A surface Zn atom (bonded to H and 3 O; 0.9 Å below the adsorbate-free surface's top heavy atom) beside the adsorbed product of the step SiH3* → SiH2* + H* (earlier: SiH3(NiPr2) dissociates at its bond to NiPr2) on wurtzite (B4) ZnO with a bare (10-10) surface (coverage = 0.75/nm2) was studied in r²SCAN ΔSCF on r²SCAN+rVV10 geometries (remark: its lab check passed, but had no case like this; the product may have lower forms), where its Zn 2p3/2 core-level shift with respect to the substrate line equals 0.54 eV, its initial-state contribution to the substrate-referenced zinc 2p3/2 binding-energy shift equals 0.75 eV and its Zn 2p3/2 final-state shift vs. the substrate line equals -0.21 eV.